DFT results

vanadium gallium carbide V2GaC (space group P63/mmc) by DFT-PBEsol (remark: not checked against measurements) → product ρλ of resistivity and mean free path (constant mean free path, along a) 10.0 ×10⁻¹⁶ Ω m², product ρλ of resistivity and mean free path (constant mean free path, along c) 17.7 ×10⁻¹⁶ Ω m², product ρλ of resistivity and mean free path (constant mean free path, averaged over directions) 11.7 ×10⁻¹⁶ Ω m²
Mo (space group Im-3m) by LAK (remark: not checked against measurements) → product ρλ of resistivity and mean free path (constant mean free path) 6.46 ×10⁻¹⁶ Ω m²
BaCu (space group P63/mmc), r2SCAN structure by r²SCAN+SOC (remark: without dispersion, so weakly bound layers or chains may lie too far apart) → product ρλ of resistivity and mean free path (constant mean free path, along a) 32.2 ×10⁻¹⁶ Ω m², product ρλ of resistivity and mean free path (constant mean free path, along c) 34.3 ×10⁻¹⁶ Ω m², product ρλ of resistivity and mean free path (constant mean free path, from the conductivity's mean over directions) 32.9 ×10⁻¹⁶ Ω m²
lanthanum zinc germanide La2Zn3Ge6 (space group Cmcm), r2SCAN structure, axes c < a < b by LAK → product ρλ of resistivity and mean free path (constant mean free path, along a) 37.7 ×10⁻¹⁶ Ω m², product ρλ of resistivity and mean free path (constant mean free path, along b) 97.8 ×10⁻¹⁶ Ω m², product ρλ of resistivity and mean free path (constant mean free path, along c) 38.9 ×10⁻¹⁶ Ω m², product ρλ of resistivity and mean free path (constant mean free path, from the conductivity's mean over directions) 48.0 ×10⁻¹⁶ Ω m²
delta-Ni2Al3 (space group P-3m1) by DFT-r2SCAN (remark: not checked against measurements) → product ρλ of resistivity and mean free path (constant mean free path, along a) 12.3 ×10⁻¹⁶ Ω m², product ρλ of resistivity and mean free path (constant mean free path, along c) 20.7 ×10⁻¹⁶ Ω m², product ρλ of resistivity and mean free path (constant mean free path, averaged over directions) 14.3 ×10⁻¹⁶ Ω m²
L11 PtCu (space group R-3m) by RPBE (remark: not checked against measurements) → product ρλ of resistivity and mean free path (constant mean free path, along a) 6.96 ×10⁻¹⁶ Ω m², product ρλ of resistivity and mean free path (constant mean free path, along c) 15.4 ×10⁻¹⁶ Ω m², product ρλ of resistivity and mean free path (constant mean free path, averaged over directions) 8.51 ×10⁻¹⁶ Ω m²
intermetallic Pd5Ga3 (space group Pbam), r2SCAN structure, axes c < a < b by DFT-PBEsol → product ρλ of resistivity and mean free path (constant mean free path, along a) 19.4 ×10⁻¹⁶ Ω m², product ρλ of resistivity and mean free path (constant mean free path, along b) 20.3 ×10⁻¹⁶ Ω m², product ρλ of resistivity and mean free path (constant mean free path, along c) 15.0 ×10⁻¹⁶ Ω m², product ρλ of resistivity and mean free path (constant mean free path, from the conductivity's mean over directions) 17.9 ×10⁻¹⁶ Ω m²
L12 ScIr3 (space group Pm-3m), r2SCAN structure by r²SCAN+SOC → product ρλ of resistivity and mean free path (constant mean free path) 6.99 ×10⁻¹⁶ Ω m²
scandium rhodium carbide Sc3RhC4 (space group Immm), r2SCAN structure, axes a < b < c by DFT-HSE06 (remark: the lattice has imaginary phonons at 295 K in one or more functionals) → product ρλ of resistivity and mean free path (constant mean free path, along a) 12.9 ×10⁻¹⁶ Ω m², product ρλ of resistivity and mean free path (constant mean free path, along b) 13.3 ×10⁻¹⁶ Ω m², product ρλ of resistivity and mean free path (constant mean free path, along c) 116 ×10⁻¹⁶ Ω m², product ρλ of resistivity and mean free path (constant mean free path, from the conductivity's mean over directions) 18.6 ×10⁻¹⁶ Ω m²
γ-CuTi-type ZrAg, r2SCAN structure by DFT-HSE06 → product ρλ of resistivity and mean free path (constant mean free path, along a) 12.5 ×10⁻¹⁶ Ω m², product ρλ of resistivity and mean free path (constant mean free path, along c) 18.2 ×10⁻¹⁶ Ω m², product ρλ of resistivity and mean free path (constant mean free path, from the conductivity's mean over directions) 13.9 ×10⁻¹⁶ Ω m²
intermetallic Ba5Pb3 (space group I4/mcm), r2SCAN structure by DFT-r2SCAN (remark: the structure isn't fully relaxed; its Fermi surface is small, so slight doping could change this greatly) → product ρλ of resistivity and mean free path (constant mean free path, along a) 132 ×10⁻¹⁶ Ω m², product ρλ of resistivity and mean free path (constant mean free path, along c) 297 ×10⁻¹⁶ Ω m², product ρλ of resistivity and mean free path (constant mean free path, from the conductivity's mean over directions) 162 ×10⁻¹⁶ Ω m²
barium copper arsenide BaCu8As4 (space group I4/m), r2SCAN structure by LAK → product ρλ of resistivity and mean free path (constant mean free path, along a) 37.7 ×10⁻¹⁶ Ω m², product ρλ of resistivity and mean free path (constant mean free path, along c) 12.6 ×10⁻¹⁶ Ω m², product ρλ of resistivity and mean free path (constant mean free path, from the conductivity's mean over directions) 22.7 ×10⁻¹⁶ Ω m²